[r²SCAN] Ti2V2C3 (C2/m), (001) surface, 14.8 Å film: calculated band gap Eg = 0.00 eV
[LDA] MoW2TaS8 (Cm, No. 8), S-site Se (site 1 of 8), site fraction 1/32: electronic DOS in a window of about ±0.4 eV centered on the Fermi energy = 0.257 states/eV per atom
[HSE06] ordered Cd0.6Zn0.4S0.6Te0.4 (I-4m2, No. 119): calculated band gap Eg = 1.49 eV
[r²SCAN] Nb4AlC2As (P-6m2): electronic DOS in a window of about ±0.2 eV centered on the Fermi energy = 0.359 states/eV per atom
[HSE06] Ta2O5 (Cmmm), Se substituting for O (site 3 of 3), 5% Se: a = 3.779 Å, b = 13.71 Å, c-axis lattice parameter = 3.785 Å, mean dopant–neighbour distance over the 2 closest atoms = 2.662 Å, ΔV_atom/V_atom = 1.876 %
[HISS] Zn13Ni (C2/m, No. 12), (110)-oriented surface, 12.0 Å thick film (remark: doubtful: it includes the strain energy of another functional's geometry): surface energy per unit area = 0.96 J m⁻²
[r²SCAN] Ga4Ni2Ca3 (C2/m, No. 12): mean atomic volume = 20.3 Å^3/atom
[PET-OMat-S (machine-learned potential)] ordered Zr0.25Ti0.75TaGe (Amm2, No. 38): ΔHf = -0.50 eV atom⁻¹
[HISS] Ag3AuMg (C2/c, No. 15): electronic DOS in a window of about ±0.4 eV centered on the Fermi energy = 0.227 states/eV per atom
[PET-OMat-S (machine-learned potential)] Co4TaHf2Ge2Si2 (Imm2, No. 44): ΔHf = -0.66 eV atom⁻¹
[r²SCAN] AlGa6As4Sb3 (P1, No. 1), neutral As antisite on the Sb site (site 3 of 3), 28-atom host supercell, chemical potentials taken from the elemental phases: formation enthalpy = -0.43 eV
[PET-MAD-S 1.6 (machine-learned potential)] ZnCu2SiS3Se (Cm, No. 8), (010)-oriented surface, 7.4 Å thick film: surface energy per unit area = 0.58 J m⁻²